DFT results

When monoclinic Al1 B1 Ga1 In2 Sb5 in C2, monoclinic is calculated with r2SCAN, the ΔH$_{mix}$ relative to In$_2$Ga$_2$AlSb$_5$ (C2221) and In$_2$B$_2$AlSb$_5$ (C2221) is -7.942 meV atom⁻¹.

We ran SevenNet-0 (machine-learned potential) on tetragonal C3 Hf2 Ta1 in I4/mmm, tetragonal and found that its bulk elastic modulus is 283 GPa.

When tetragonal Ir1 Pt4 in I4/m, tetragonal is calculated with MACE-MPA-0 (machine-learned potential), the bulk elastic modulus is 271 GPa.

We ran PBE on a W substitutional on Ti in rhombohedral N2 Ti1 Zr1 in R-3m, rhombohedral (on 1 of 7 sublattice sites) and found that its substitutional energy is 3.3 eV.

We ran SevenNet-0 (machine-learned potential) on monoclinic Hf1 O10 Sc1 Y3 Zr1 in Cm, monoclinic and found that its ΔE$_f$ is -3.5 eV per atom.

When rhombohedral elemental bismuth (0001) in R-3m, rhombohedral (slab thickness = 15.5 Å) is calculated with PBEsol+SOC (remark: doubtful: it includes the strain energy of another functional's geometry), the γ$_{surf}$ is 0.3 J/m2. Experiment gives Bi (phase not stated) a mean surface energy of 0.55 J/m² (523 K).

When hexagonal Mo1 Ru1 (11-20) in P-6m2, hexagonal (slab thickness = 6.8 Å) is calculated with PBE, the workfunction is 4.2 eV.

When the (001) surface of CuAuSn in I4/mmm (19.2 Å film) is calculated with PBEsol (remark: doubtful), the DOS within ~0.2 eV of E$_F$ is 0.347 states/eV per atom.

When a neutral Nb vacancy in monoclinic Nb1 O8 Ta1 Y2 in C2, monoclinic (pure-element reservoirs, 48-atom supercell) is calculated with MACE-MPA-0 (machine-learned potential), the energy of formation is 15.7 eV.

We ran PBE+D3(BJ) on monoclinic Mo2 S3 Se1 in Cm, monoclinic and found that its unit cell dimension a is 11.02 angstrom, its lattice constant b is 6.363 angstrom, its c-axis length is 7.100 angstrom, its ρ is 5.690 g/cm^3, its average nearest-neighbor distance ⟨d$_{NN}$⟩ is 2.420 angstrom and its conventional-cell β is 120.6 °.

We ran PBEsol on the (001) surface of MnAu2 in I4/mmm (8.6 Å film) and found that its DOS within ~0.2 eV of E$_F$ is 0.566 states/eV per atom, its spin polarization ratio near the Fermi energy is -40.88 % and its maximum site-projected spin moment is 3.922 Bohr magnetons.

When W3MoS7Te in Cm is calculated with r2SCAN+D3(BJ), the direction-averaged hole mass m$_h$ (harmonic mean) is 0.778 m_0.